{"compound": "Si5NbAl2C4", "space_group": "P3m1", "method": "PET-OMAD-S (machine-learned potential)", "ΔEf [eV per atom]": 0.23}
{"compound": "MnCu₂", "space_group": "P2₁/m, #11", "method": "DFT-PBEsol", "ΔEf [eV per atom]": 0.09}
{"compound": "K2PdH3Cl", "space_group": "Amm2", "method": "PET-MAD-S 1.6 (machine-learned potential)", "ΔEf [eV per atom]": -0.70}
{"compound": "Ag₅Sn", "space_group": "Amm2, #38", "method": "DFT-PBEsol", "ΔEf [eV per atom]": 0.00}
{"compound": "C₉H₄ClN₃S₂", "space_group": "P2₁/c, #14", "method": "rVV10", "ΔEf [eV per atom]": 0.03}
{"compound": "Lu₄SnTe₄", "space_group": "C2/m, #12", "method": "DFT-PBEsol", "ΔEf [eV per atom]": -1.14}
{"compound": "Ag₄Cu₃Al", "space_group": "I4/mmm, #139", "method": "LAK", "remark": "doubtful: it includes the strain energy of another functional's geometry", "ΔEf [eV per atom]": 0.14}
{"compound": "FeZn₅Cd", "space_group": "Ama2, #40", "method": "SevenNet-l3i5 (machine-learned potential)", "ΔEf [eV per atom]": 0.02}
{"compound": "Ru₄NiGe₅", "space_group": "C2/m, #12", "method": "DFT-HSE06", "ΔEf [eV per atom]": -0.26}
{"compound": "MgGeO₃", "space_group": "P4mm, #99", "method": "MACE-MPA-0+D3(BJ) (machine-learned potential)", "ΔEf [eV per atom]": -2.09, "lab value": "MgGeO3 (phase not stated): formation enthalpy = -1208.3 kJ/mol (298 K)"}
{"compound": "In5GaNAs5", "space_group": "Cm", "method": "PET-OMat-S (machine-learned potential)", "ΔEf [eV per atom]": -0.12}
{"compound": "BiAsSb2S3Te3", "space_group": "Pm", "method": "PET-MAD-S 1.6+D3(BJ) (machine-learned potential)", "ΔEf [eV per atom]": -0.18}
{"compound": "Zn3P2O8", "space_group": "P-1", "method": "DFT-HSE06", "ΔEf [eV per atom]": -2.05, "lab value": "Zn3P2O8 (phase not stated): formation enthalpy = -2892 kJ/mol (298 K)"}
{"compound": "K₂Ru₄As₃P", "space_group": "Amm2, #38", "method": "DFT-HSE06", "ΔEf [eV per atom]": -0.57}
{"compound": "Ni3Al5", "space_group": "C2/m", "method": "DFT-r2SCAN", "ΔEf [eV per atom]": -0.44}
{"compound": "PbAs", "space_group": "C2/m, #12", "method": "rev-vdW-DF2", "ΔEf [eV per atom]": 0.07}
{"compound": "Ge₅Si₅C₂", "space_group": "Cm, #8", "method": "DFT-PBEsol", "ΔEf [eV per atom]": 0.35}
{"compound": "Li₃AgLu₄Se₈", "space_group": "P3̄m1, #164", "method": "optPBE-vdW", "ΔEf [eV per atom]": -1.56}
{"compound": "TaRh", "space_group": "P4/nmm, #129", "method": "WC", "remark": "doubtful: it includes the strain energy of another functional's geometry", "ΔEf [eV per atom]": -0.40}
{"compound": "KIBr₆", "space_group": "P1̄, #2", "method": "LAK", "remark": "doubtful: it includes the strain energy of another functional's geometry", "ΔEf [eV per atom]": -0.76}
{"compound": "TiPd3SiGe", "space_group": "P-6m2", "method": "DFT-PBEsol", "ΔEf [eV per atom]": -0.51}
{"compound": "SrSc₂O₄", "space_group": "Ama2, #40", "method": "SevenNet-l3i5+D3(BJ) (machine-learned potential)", "ΔEf [eV per atom]": -3.23}
{"compound": "ZrMg2Ga", "space_group": "I4/mmm", "method": "OFR2", "ΔEf [eV per atom]": -0.11}
{"compound": "BaYFeNiO₅", "space_group": "P4mm, #99", "method": "DFT-HSE06", "remark": "doubtful: it includes the strain energy of another functional's geometry", "ΔEf [eV per atom]": -2.49}
{"compound": "CdPb₂SnTe₃S", "space_group": "Pm, #6", "method": "DFT-HSE06", "remark": "doubtful: it includes the strain energy of another functional's geometry", "ΔEf [eV per atom]": -0.40}
{"compound": "RbBaTeF", "space_group": "P4/nmm, #129", "method": "DFT-HSE06", "ΔEf [eV per atom]": -2.29}
{"compound": "AlZr₄In₅", "space_group": "P4/mmm, #123", "method": "OFR2", "remark": "doubtful: it includes the strain energy of another functional's geometry", "ΔEf [eV per atom]": -0.26}
{"compound": "C₂₆H₂₀N₂O₄S₄", "space_group": "C2/c, #15", "method": "r2SCAN+D3(BJ)", "ΔEf [eV per atom]": -0.17}
{"compound": "BiPb₂TaO₆", "space_group": "I4/m, #87", "method": "DFT-r2SCAN", "ΔEf [eV per atom]": -1.85}
{"compound": "AgIn2AsS2", "space_group": "I-4m2", "method": "optB88-vdW", "ΔEf [eV per atom]": -0.43}
{"compound": "Ga₄NP₂Sb", "space_group": "Pmm2, #25", "method": "DFT-r2SCAN", "ΔEf [eV per atom]": -0.21}
{"compound": "Zr₃Ti₃Ta₂N₂", "space_group": "Fmmm, #69", "method": "DFT-PBEsol", "ΔEf [eV per atom]": -0.74}